PBEsol on r2SCAN+rVV10 geometries gives a free-standing (110) film of 6 cation layers cut from rutile (P42/mnm) TiO2 (2×1 cell, bare, doped with 1 Hf for Ti per 38 Å² cell, dopants in the second cation layer) (remark: the same calculation in r2SCAN+rVV10 missed its lab check) a segregation energy from the film's middle (negative if favorable) of -0.036 eV per Hf.